Simulation summary

Ba2SrV2O8 (P2_1/m, No. 11) by a learned potential, which relaxed it where DFT didn't => average atomic volume at the MLIP-relaxed geometry 14.94 Å^3/atom, formation energy from geometry optimization with a machine learning interatomic potential alone -3.095 eV atom⁻¹, energy relative to competing phases after MLIP-only relaxation 3 meV/atom
MnTcBr6 (R3, No. 146), double counting: following, kelvin: 600 by PBEsol+DMFT at 600 K, paramagnetic => DMFT bandgap Eg in the PM phase 1.8 eV, largest long-lived local moment of the paramagnet along a single axis from dynamical mean-field theory 4.8 μ_B, largest equal-time local moment along one axis in DMFT 4.82 μ_B
GaGeBr3 (R3c, No. 161) by vdW-DF-cx => mass density 4.09 g/cc, energy above the lowest-energy combination of other phases 100 meV/atom
SrCaZn4N4 (P-3m1), temperature: 300, doping: 20 by a constant relaxation time in r2SCAN with spin-orbit coupling => CRTA Seebeck coefficient α at an n-type carrier density of 10²⁰ cm⁻³ and 300 K -27 uV/K, Seebeck coefficient at 300 K and a hole concentration of 10²⁰ cm⁻³ in the constant relaxation time approximation 157 uV/K
Na2AgF6 (P2_1/c, No. 14) by r2SCAN+rVV10 (remark: the magnetic order is undecided) => largest atom-resolved magnetic moment 0.39 μ_B, saturation magnetization 0.09 T, energy of the lowest non-ferromagnetic order relative to the ferromagnetic state 0.0 meV per magnetic atom
BaMnO2 (P2_1/c, No. 14), transition: Néel by r2SCAN+U fit to orders, Monte Carlo => Néel temperature from energy mapping 243 K
Re3Te4Br (P-1, No. 2) by r2SCAN+rVV10 => mass density 9.01 g/cc, cohesive energy 4.67 eV atom⁻¹
Rb3LuBr6 (P21/c) by DFT (PBE) => volume per atom 41 Å^3/atom
trisodium orthoborate (P-1, No. 2), start: r²SCAN by GW (G₀W₀@r2SCAN) => calculated E_gap 6.5 eV
MgZn2V3O8 (P-1, No. 2) by r2SCAN+U => formation energy per atom -2.4 eV atom⁻¹
inverse spinel diiron nickel tetraoxide (Imma, No. 74), transition: Curie by r2SCAN+U fit to orders, Monte Carlo => Curie temperature from energy mapping 719 K; vs experimental value: NiFe2O4 (spinel, Fd-3m): Curie temperature 858 K (inverse spinel)
MgMnFe2As2 (P4mm, No. 99) by r2SCAN meta-GGA => mass density 6.15 g/cc, energy above the lowest-energy combination of other phases 36 meV/atom, cohesive energy 3.69 eV atom⁻¹, electronic DOS g(EF) 0.06 per eV per atom
CaSnS2 (R-3m, No. 166) by vdW-DF-cx => mass density 3.91 g/cc
Hf8Pd11 (P4mm, No. 99) by r2SCAN meta-GGA => volume per atom 18 Å^3/atom
CsBeAlF6 (P2_1/m, No. 11) by r2SCAN meta-GGA => volume per atom 15 Å^3/atom
RbSnF3 (P31c) by HSE06 hybrid DFT => calculated Eg (direct) 5.50 eV
Rb2NbF6 (P-3m1, No. 164) by DFT (PBE) => largest atom-resolved magnetic moment 0.48 μ_B, saturation magnetization 0.00 T, energy of the lowest non-ferromagnetic order relative to the ferromagnetic state -2 meV per magnetic atom
ditantalum pentoxide (Pmmm, No. 47) by r2SCAN meta-GGA => volume per atom 14 Å^3/atom
La2Os2I (P63/mmc) by r2SCAN+rVV10 => mass density 9.15 g/cc, energy above the lowest-energy combination of other phases -42 meV/atom, cohesive energy 6.08 eV atom⁻¹, electronic DOS g(EF) 0.95 per eV per atom
KNaO (Cmcm, No. 63) by G₀W₀@HSE06 => minimum direct G0W0 band gap (HSE06 starting point) 4.13 eV, difference between the lowest direct and fundamental band gaps (E_dir − Eg) from G₀W₀ on top of HSE06 0.00 eV
LaH2F (Fm-3m, No. 225) by r2SCAN meta-GGA => volume per atom 11 Å^3/atom
BaSr2CaCu2 (R3m, No. 160) by r2SCAN meta-GGA => volume per atom 39 Å^3/atom
Nb6SbTe (Pm-3, No. 200) by r2SCAN meta-GGA => total magnetic moment per atom 0.0 μB per atom
RbCrCl3 (P4/mbm, No. 127) by r2SCAN+U+rVV10 fit to orders, mean field => TC^MFA (total-energy mapping) 370 K
CoFeTi2O6 (R3, No. 146) by DFT (PBE) => volume per atom 10 Å^3/atom
KAgMnCl6 (I-4) by r2SCAN+U => total magnetic moment per atom 0.0 μB per atom
Ta2FePtSn2 (P-4m2, No. 115) by r2SCAN meta-GGA => B0 181 GPa
lithium hexafluoroaurate (P-31c, No. 163) by r2SCAN meta-GGA => formation energy per atom -1.6 eV atom⁻¹
Ni2FeOF5 (P-42_1m, No. 113), element: Fe by r2SCAN+U+V => average U value from linear response theory with r²SCAN 4.92 eV, mean linear-response V (metal–ligand, r2SCAN) 0.82 eV
MgIrZn2 (Fm-3m, No. 225) by r2SCAN meta-GGA => volume per atom 14 Å^3/atom
BeB2O4 (Iba2, No. 45) by r2SCAN+rVV10 => mass density 2.48 g/cc, cohesive energy 6.67 eV atom⁻¹
barium magnesium tetrafluoride (Cmcm, No. 63) by r2SCAN meta-GGA => formation energy per atom -4.0 eV atom⁻¹